Ge2N2O (No. 44) | PBEsol | distance from O to its farthest first-shell neighbor: 1.767 angstrom